First-principles data

We ran HSE06 on interstitial H near the interface of nitrided SiO2 on 4H-SiC(11-20) (1.5 Å into the 4H-SiC from interface 2, bonded to 1 N at charge +1, bonded to 2 Si at charge -1) (remark: one site in one model; its depth differs with its charge) and found that its spin-only total magnetic moment of the supercell, charge state -1 is 0.00 μB, its nearest-neighbour distance of the H atom (H–Si), q = -1 is 1.755 Å and its IAO atomic charge of H for the defect in charge state -1 is -0.31 e.
We ran HSE06 on a Si dangling bond (backed by two Si and one O) with added NH2 near the interface of HfO2/SiO2 on Si(001) (0.6 Å into the Si from interface 1, the upper (001) face of Si against SiO2) (remark: one site in one model) and found that its spin-only total magnetic moment of the supercell, charge state 0 is 0.00 μB.
We ran HSE06 on near-interface H interstitial in Si4O5N2/Si(001) (0.9 Å into the Si from interface 2, bonded to 1 N at charge +1, bonded to 1 Si at charge -1) (remark: one site in one model; its depth differs with its charge) and found that its spin-only total magnetic moment of the supercell, charge state -1 is 0.00 μB, its nearest-neighbour distance of the H atom (H–Si), q = -1 is 1.734 Å and its IAO atomic charge of H for the defect in charge state -1 is -0.25 e.
We ran HSE06 on Hf_ad on free-standing ML 2H-MoS2 (remark: the same atoms are lower as another defect; such sites, shapes and spins missed their lab check) and found that its total magnetic moment (spin only) in charge state +2 is 2 μB, its d(Hf–S) to the nearest neighbour at q = +2 is 2.44 Å, its out-of-plane height of Hf above the monolayer's outer atomic plane in the +2 charge state is 1.59 Å, its Bader charge on Hf (q = +2) is 1.59 e, its d(Hf–S) to the nearest neighbour at q = +1 is 2.50 Å and its out-of-plane height of Hf above the monolayer's outer atomic plane in the +1 charge state is 1.70 Å.
When oxygen vacancy with 2 incorporated fluorine atoms near the interface of amorphous Al2O3 on amorphous InGaZnO4 (0.2 Å into the amorphous InGaZnO4 from interface 1) is calculated with HSE06 (remark: one site in one model), the spin-only total magnetic moment of the supercell, charge state +2 is 0.00 μB.
When substitutional Re on the W site with an adjacent H adatom in freestanding single-layer 2H-WSe2 is calculated with HSE06 (remark: the same atoms are lower as another defect; such sites, shapes and spins missed their lab check), the total magnetic moment (spin only) in charge state +2 is 0.0 μB, the d(Re–Se) to the nearest neighbour at q = +2 is 2.48 Å, the Bader charge on Re (q = +2) is 0.66 e, the d(H–Se) to the nearest neighbour at q = +2 is 1.71 Å, the out-of-plane height of H above the monolayer's outer atomic plane in the +2 charge state is 0.15 Å and the Bader charge on H (q = +2) is -0.07 e.
We ran HSE06 on a Si dangling bond (backed by two Si and one O) with added H near the interface of SiO2 on Si(001) (model 3) (0.8 Å into the Si from interface 2) (remark: one site in one model) and found that its spin-only total magnetic moment of the supercell, charge state 0 is 0.00 μB.
We ran HSE06 on interstitial H near the monoclinic HfO2(001)/amorphous SiO2 interface (4.7 Å into the monoclinic HfO2 from interface 1, bonded to 1 O at charge +1, bonded to 3 Hf at charge -1) (remark: one site in one model) and found that its spin-only total magnetic moment of the supercell, charge state +1 is 0.00 μB, its nearest-neighbour distance of the H atom (H–O), q = +1 is 0.963 Å and its IAO atomic charge of H for the defect in charge state +1 is 0.37 e.
When Zr_Mo+V_Te defect complex in free-standing 2H-MoTe2 single layer is calculated with HSE06 (remark: such sites, shapes and spins missed their lab check), the total magnetic moment (spin only) in charge state +1 is 1 μB, the d(Zr–Te) to the nearest neighbour at q = +1 is 2.73 Å, the Bader charge on Zr (q = +1) is 1.62 e, the d(Zr–Te) to the nearest neighbour at q = 0 is 2.83 Å, the Bader charge on Zr (q = 0) is 1.57 e and the total magnetic moment (spin only) in charge state -1 is 1 μB.
When oxygen vacancy with incorporated nitrogen near the interface between amorphous Al2O3 and the amorphous InGa3Zn2O8 beneath it (0.8 Å into the amorphous InGa3Zn2O8 from interface 2) is calculated with HSE06 (remark: one site in one model), the spin-only total magnetic moment of the supercell, charge state 0 is 1 μB, the nearest-neighbour distance of the N atom (N–Al), q = 0 is 1.867 Å, the IAO atomic charge of N for the defect in charge state 0 is -0.70 e and the max. Hirshfeld spin per atom (N, q = 0) is 0.71 μB.
We ran HSE06 on an O vacancy near the interface of amorphous SiO2 on amorphous InGaZnO4 (0.3 Å into the amorphous SiO2 from interface 1, at a site bonded to 1 In + 1 Si + 1 Zn) (remark: one site in one model) and found that its spin-only total magnetic moment of the supercell, charge state 0 is 0.00 μB and its d_min(Si-Zn) across the vacancy, q = 0 is 2.48 Å.
We ran HSE06 on oxygen vacancy with 2 incorporated hydrogen atoms near the interface of amorphous HfO2 on amorphous InGa3Zn2O8 (1.4 Å into the amorphous InGa3Zn2O8 from interface 1) (remark: one site in one model; the passivant doesn't stay bonded at the defect) and found that its spin-only total magnetic moment of the supercell, charge state +2 is 0.00 μB.
When a Si vacancy near the heterointerface of Si0.75Ge0.25 coherently grown on Si(001) (2.0 Å into the Si from interface 1, at a site bonded to 4 Si) is calculated with HSE06 (remark: one site in one model), the spin-only total magnetic moment of the supercell, charge state 0 is 0.00 μB and the nearest Si–Si spacing across the vacancy for q = 0 is 2.87 Å.
We ran HSE06 on oxygen vacancy near the Al2O3/Al0.25Ga0.75N(0001) interface (1.1 Å into the amorphous Al2O3 from interface 1, the Ga face, (0001), of Al0.25Ga0.75N against Al2O3, at a site bonded to 2 Al + 1 Ga) (remark: one site in one model) and found that its spin-only total magnetic moment of the supercell, charge state +1 is 1 μB, its nearest Al–Al spacing across the vacancy for q = +1 is 2.92 Å and its max. Hirshfeld spin per atom (Ga, q = +1) is 0.44 μB.
We ran HSE06 on V_O defect in the interface region of a-HfO2 on a-Al2O3 (1.7 Å into the amorphous HfO2 from interface 2, at a site bonded to 1 Al + 2 Hf) (remark: one site in one model; the carrier is trapped on other atoms nearby) and found that its spin-only total magnetic moment of the supercell, charge state +1 is 1 μB, its d_min(Al-Hf) across the vacancy, q = +1 is 3.37 Å and its max. Hirshfeld spin per atom (Hf, q = +1) is 0.35 μB.
We ran HSE06 on an O vacancy near the interface of amorphous Al2O3 on amorphous SiO2 (4.7 Å into the amorphous SiO2 from interface 1, at a site bonded to 2 Si) (remark: one site in one model) and found that its spin-only total magnetic moment of the supercell, charge state 0 is 0.00 μB and its nearest Si–Si spacing across the vacancy for q = 0 is 2.44 Å.